Computed values

Crystal	Symmetry	System	Method	Binding energy of the lowest singlet exciton by the Bethe-Salpeter equation [eV]	Height of the first bright exciton above the lowest singlet [meV]	Separation of the lowest singlet from the first that isn't dark [meV]	Total oscillator strength of the first bright exciton [per nm³]	Best-polarised oscillator strength of the first bright exciton [per nm³]	Height of the lowest singlet exciton above the lowest triplet [meV]
KP2N3F2	#150	gap: G0W0	the Bethe-Salpeter equation (on r²SCAN's bands)	1.044	0.000	0.000	7.24	10.9	236.5